Q: What does DFT (r2SCAN) give for dysprosium orthoborate (P212121, no. 19) (remark: 4f moments left out)?
A: The magnetic moment is 0.00 μB per atom.

Task: estimate the DFT (r2SCAN) result for the cesium cadmium tungsten oxide Cs2Cd2W3O12 (P3, no. 143).
Answer: magnetic moment 0.00 μB per atom

Task: estimate the DFT (r2SCAN) result for PbNb3S6 (P63/mcm).
Answer: magnetic moment 0.00 μB per atom

Q: What does DFT (PBEsol) give for the calcium platinum hydride CaPtH2 (P4/mmm, no. 123)?
A: The magnetic moment is 0.00 μB per atom.

Q: What does r²SCAN+rVV10 give for the lanthanum thorium tin carbide La2Th3Sn3C (P63/mcm, no. 193)?
A: The magnetic moment is 0.08 μB per atom.

Q: What does rev-vdW-DF2 give for Pt2GaAl2 intermetallic (P-3m1, no. 164)?
A: The magnetic moment is 0.00 μB per atom.

Q: What does r²SCAN+rVV10 give for magnesium thioindate (P-3m1, no. 164)?
A: The magnetic moment is 0.00 μB per atom.

Q: What does DFT (r2SCAN) give for the magnesium tin sulfide Mg2SnS4 (Cmmm, no. 65)?
A: The magnetic moment is 0.00 μB per atom.

Task: estimate the DFT (r2SCAN) result for BaMg2Ge2O7 (Cmcm, no. 63).
Answer: magnetic moment 0.00 μB per atom

Q: What does DFT (r2SCAN) give for BaHAsO3 (P21/m)?
A: The magnetic moment is 0.00 μB per atom.

Task: estimate the rev-vdW-DF2 result for iodine(I) bromide (Cmcm, no. 63).
Answer: magnetic moment 0.00 μB per atom

Task: estimate the DFT (r2SCAN) result for the barium iodide BaI4 (Cm, no. 8).
Answer: magnetic moment 0.00 μB per atom

Task: estimate the DFT (r2SCAN) result for Hf3Ru2RhSn3 intermetallic (P-62m, no. 189).
Answer: magnetic moment 0.00 μB per atom

Q: What does r²SCAN+rVV10 give for germanium(II) telluride (P63mc, no. 186)?
A: The magnetic moment is 0.00 μB per atom.

Q: What does DFT (PBEsol) give for ThAg2 intermetallic (I4/mmm, no. 139)?
A: The magnetic moment is 0.00 μB per atom.

Task: estimate the DFT (r2SCAN) result for CsGeAs3O6 (R3, no. 146).
Answer: magnetic moment 0.00 μB per atom

Task: estimate the DFT (r2SCAN) result for the thallium calcium fluoride Tl4CaF6 (R-3, no. 148).
Answer: magnetic moment 0.00 μB per atom

Task: estimate the DFT (r2SCAN) result for KNi3Sn5 intermetallic (P6/mmm, no. 191).
Answer: magnetic moment 0.00 μB per atom

Q: What does r²SCAN+rVV10 give for YCoC2 (Amm2)?
A: The magnetic moment is 0.00 μB per atom.

Task: estimate the r²SCAN+rVV10 result for T-lanthanum copper oxide (I4/mmm, no. 139).
Answer: magnetic moment 0.00 μB per atom

Q: What does DFT (r2SCAN) give for rubidium ditungstate (P21/c, no. 14)?
A: The magnetic moment is 0.00 μB per atom.

Q: What does r²SCAN+rVV10 give for SiHBr (C2/m, no. 12)?
A: The magnetic moment is 0.00 μB per atom.

Task: estimate the r²SCAN+rVV10 result for La6Ge2I7 (C2/m, no. 12).
Answer: magnetic moment 0.00 μB per atom

Task: estimate the r²SCAN+rVV10 result for Ca3GeBr2 (Immm, no. 71).
Answer: magnetic moment 0.00 μB per atom

Task: estimate the r²SCAN+rVV10 result for Hg3Ta2O2F8 (C2/m, no. 12).
Answer: magnetic moment 0.00 μB per atom

Task: estimate the DFT (PBE) result for the sodium gold cadmium sulfide Na3AuCd2S2 (R-3m, no. 166).
Answer: magnetic moment 0.00 μB per atom

Task: estimate the DFT (r2SCAN) result for the zinc titanium tungsten oxide ZnTiWO6 (R3, no. 146).
Answer: magnetic moment 0.00 μB per atom

Task: estimate the hybrid DFT (HSE06) result for CuAlSi2As4 (Pc).
Answer: magnetic moment 0.00 μB per atom

Q: What does DFT (r2SCAN) give for the tungsten palladium phosphide WPdP8 (P-31c, no. 163)?
A: The magnetic moment is 0.00 μB per atom.

Task: estimate the DFT (PBEsol) result for PdCu2 (I4/mmm).
Answer: magnetic moment 0.00 μB per atom

Task: estimate the DFT (r2SCAN) result for the yttrium scandium boride YScB4 (Pmmm, no. 47).
Answer: magnetic moment 0.00 μB per atom

Q: What does rev-vdW-DF2 give for the potassium bismuth telluride KBiTe2 (R-3m, no. 166)?
A: The magnetic moment is 0.00 μB per atom.